Computed values

With Eliashberg theory (on r²SCAN's linear response, with PBEsol's spin-orbit correction), we obtain for tin sesquiselenide (Sn2Se3) (P-3m1, #164) a ξ_clean (r²SCAN, incl. spin-orbit coupling correction, if any) of 134 nm, a product λ⟨ω²⟩ of EPC constant and mean square phonon frequency in r2SCAN, with any SOC correction of 80 meV² and an electron-phonon-coupling-weighted log-average phonon energy of 8.1 meV.
With r²SCAN+rVV10, we obtain for AgMg2InS4 (Pmn21, #31) a magnetic moment of 0.00 μB/atom.
Calculations on MgAg3Al (P21/c, #14) with r²SCAN, from the Fermi surface yield an average plasma frequency of 5.88 eV.
Calculations on stannite CuZn2InS4 with hybrid DFT (HSE06) yield a lattice thermal conductivity along the a axis at 300 K from the Boltzmann transport equation with HSE06 of 13.38 W/m-K, a κL along b at 300 K (BTE, HSE06) of 13.38 W/m-K, a c-axis κl at T = 300 K obtained by solving the BTE at the HSE06 level of 13.64 W/m-K, a thermal-conductivity-weighted median phonon mean free path at 300 K from HSE06 BTE calculations of 267.7 nm, an average lattice thermal conductivity without isotope scattering at 300 K from the Boltzmann transport equation using HSE06 of 13.62 W/m-K and a HSE06-BTE ratio of four-phonon to total scattering for heat-conducting modes at T = 300 K of 16.6 %.